Calculated properties

## Y6GaTe3Se2 (C2/m, #12)
r2SCAN+rVV10 results
reflectance (450 nm): 26 %
reflectance (550 nm): 29 %
reflectance (633 nm): 31 %
reflectance (650 nm): 33 %

## ScHf2Pd4Si4 (Immm, #71)
r2SCAN results
reflectance (450 nm): 51 %
reflectance (550 nm): 48 %
reflectance (633 nm): 48 %
reflectance (650 nm): 49 %

## Y10Ge3Bi3 (P-62m, #189)
r2SCAN results
reflectance (450 nm): 44 %
reflectance (550 nm): 40 %
reflectance (633 nm): 46 %
reflectance (650 nm): 46 %

## CoGa2 (I4/mmm)
r2SCAN results
reflectance (450 nm): 41 %
reflectance (550 nm): 48 %
reflectance (633 nm): 52 %
reflectance (650 nm): 53 %

## Ti4GePN2 (P-6m2, #187)
r2SCAN results
reflectance (450 nm): 53 %
reflectance (550 nm): 55 %
reflectance (633 nm): 58 %
reflectance (650 nm): 58 %

## Ir4Zn2SnGe (P4/mmm, #123)
r2SCAN results
reflectance (450 nm): 43 %
reflectance (550 nm): 46 %
reflectance (633 nm): 51 %
reflectance (650 nm): 52 %

## Zr4Al2S (C2/m, #12)
r2SCAN results
reflectance (450 nm): 47 %
reflectance (550 nm): 49 %
reflectance (633 nm): 51 %
reflectance (650 nm): 51 %

## Rb2PaWO6 (Fm-3m, #225)
r2SCAN results
reflectance (450 nm): 12 %
reflectance (550 nm): 9 %
reflectance (633 nm): 6 %
reflectance (650 nm): 6 %

## MgRhIn4 (Pmma, #51)
r2SCAN results
reflectance (450 nm): 63 %
reflectance (550 nm): 66 %
reflectance (633 nm): 67 %
reflectance (650 nm): 67 %

## SrLa2Ga4 (Immm)
r2SCAN results
reflectance (450 nm): 46 %
reflectance (550 nm): 53 %
reflectance (633 nm): 51 %
reflectance (650 nm): 51 %

## Ag8ZnGa6 (R-3, #148)
r2SCAN results
reflectance (450 nm): 69 %
reflectance (550 nm): 72 %
reflectance (633 nm): 73 %
reflectance (650 nm): 74 %

## BaPtZn4 (Pmma, #51)
r2SCAN results
reflectance (450 nm): 54 %
reflectance (550 nm): 53 %
reflectance (633 nm): 64 %
reflectance (650 nm): 65 %

## Zr5Ga2Sb2 (Cmce, #64)
r2SCAN results
reflectance (450 nm): 41 %
reflectance (550 nm): 45 %
reflectance (633 nm): 46 %
reflectance (650 nm): 47 %

## MgIr2Ga3 (Cmmm, #65)
r2SCAN results
reflectance (450 nm): 25 %
reflectance (550 nm): 42 %
reflectance (633 nm): 55 %
reflectance (650 nm): 57 %

## SrRhAl5 (P4/mmm, #123)
r2SCAN results
reflectance (450 nm): 57 %
reflectance (550 nm): 58 %
reflectance (633 nm): 58 %
reflectance (650 nm): 57 %

## Sc2Au2Zn (P4/mbm, #127)
r2SCAN results
reflectance (450 nm): 50 %
reflectance (550 nm): 55 %
reflectance (633 nm): 54 %
reflectance (650 nm): 55 %

## RhGeTe4 (C2/m, #12)
r2SCAN+rVV10 results
reflectance (450 nm): 61 %
reflectance (550 nm): 62 %
reflectance (633 nm): 61 %
reflectance (650 nm): 62 %